[r²SCAN+rVV10] isolated Fe atom on free-standing monolayer 1H-MoS2 containing a tilt grain boundary of misorientation angle 21.8° made of 5- and 7-membered rings with Mo-Mo homoelemental bonds, where it lands (remark: this method missed its lab check): out-of-plane distance from the centre plane of the sheet = 1.40 Å
[r²SCAN+rVV10] one Li atom on free-standing pristine monolayer 1T-PtSe2, at the transition state for passing through: out-of-plane distance from the centre plane of the sheet = 0.24 Å, q_Bader(Li) = 0.84 e, Hirshfeld spin moment of Li = 0.03 μB, total magnetic moment = 1 μB, nearest-neighbor Li–Se distance = 2.17 Å, nearest-neighbor Li–Pt distance = 2.18 Å
[r²SCAN+rVV10] single-atom Ni on a free-standing graphene monolayer with a 4-atom vacancy (central C + 3 first neighbours), where it lands (remark: this method missed its lab check): out-of-plane distance from the centre plane of the sheet = 0.01 Å
[r²SCAN+rVV10] one Al atom on substrate-free monolayer 1H-MoTe2 with one vacant Mo site, where it lands (remark: this method missed its lab check): out-of-plane distance from the centre plane of the sheet = 0.00 Å
[r²SCAN+rVV10] one Mg atom on free-standing graphene with a six-atom hole (one ring) whose 6 rim atoms are replaced by O, at the transition state for passing through: out-of-plane distance from the centre plane of the sheet = 1.03 Å, q_Bader(Mg) = 0.66 e, nearest-neighbor Mg–O distance = 2.42 Å, E_def of the sheet = 0.07 eV
[r²SCAN+rVV10] one Na atom on free-standing pristine graphene, where it lands (remark: this method missed its lab check): out-of-plane distance from the centre plane of the sheet = 2.20 Å
[r²SCAN+rVV10] single Hf atom on unsupported 1H-phase MoS2 monolayer with a pore left by removing one Mo and its full shell of six S, at the transition state for passing through: out-of-plane distance from the centre plane of the sheet = 0.00 Å, q_Bader(Hf) = 1.25 e, nearest-neighbor Hf–Mo distance = 2.91 Å, E_def of the sheet = 0.26 eV
[r²SCAN+rVV10] one Ni atom on suspended single-layer 1H-MoSe2 with two adjacent Se2 double vacancies, each an empty column, where it lands (remark: this method missed its lab check): out-of-plane distance from the centre plane of the sheet = 1.14 Å
[r²SCAN+rVV10] one titanium atom on a suspended hexagonal BN single layer containing a double vacancy, at the transition state for passing through: out-of-plane distance from the centre plane of the sheet = 0.00 Å, q_Bader(Ti) = 1.49 e, Hirshfeld spin moment of Ti = 1.31 μB, total magnetic moment = 2 μB, nearest-neighbor Ti–N distance = 1.87 Å, nearest-neighbor Ti–B distance = 2.24 Å
[r²SCAN+rVV10] single Cu adatom on suspended graphene with one C vacancy, biaxially stretched by 2%, at the transition state for passing through: out-of-plane distance from the centre plane of the sheet = 0.00 Å, q_Bader(Cu) = 0.62 e, Hirshfeld spin moment of Cu = 0.49 μB, total magnetic moment = 1 μB, nearest-neighbor Cu–C distance = 1.74 Å, E_def of the sheet = 1.03 eV
[r²SCAN+rVV10] single Ga atom on freestanding graphene containing a V6 pore (one missing hexagon), where it lands (remark: this method missed its lab check): out-of-plane distance from the centre plane of the sheet = 0.00 Å
[r²SCAN+rVV10] one Sc atom on free-standing monolayer 1H-WS2 with two neighbouring empty S columns, where it lands (remark: this method missed its lab check): out-of-plane distance from the centre plane of the sheet = 2.09 Å
[r²SCAN+rVV10] single Au atom on freestanding graphene containing a 21.8° tilt grain boundary composed of 5-7 rings, where it lands (remark: this method missed its lab check): out-of-plane distance from the centre plane of the sheet = 2.36 Å
[r²SCAN+rVV10] Sb adatom on a free-standing 1H-MoSe2 monolayer with a V_Se2 column vacancy (top and bottom Se of the same column missing), at the transition state for passing through: out-of-plane distance from the centre plane of the sheet = 1.34 Å, q_Bader(Sb) = -0.20 e, Hirshfeld spin moment of Sb = 0.07 μB, total magnetic moment = 1 μB, nearest-neighbor Sb–Mo distance = 2.61 Å, E_def of the sheet = 4.09 eV
[r²SCAN+rVV10] Ir adatom on a free-standing 1H-MoS2 monolayer with a V_S2 column vacancy (top and bottom S of the same column missing), where it lands (remark: this method missed its lab check): out-of-plane distance from the centre plane of the sheet = 1.79 Å
[r²SCAN+rVV10] single Ru atom on free-standing ML 1T-HfSe2 with a top-bottom Se vacancy pair at the shortest possible separation, where it lands (remark: this method missed its lab check): out-of-plane distance from the centre plane of the sheet = 1.51 Å